Calculations on diffusion of the interstitial Al along the Σ5 (210)[001] symmetric tilt grain boundary in rock-salt TiN with DFT (PBEsol) (remark: not checked against measurements) yield an E_seg relative to the same defect in bulk TiN (negative = bound) of -7.57 eV.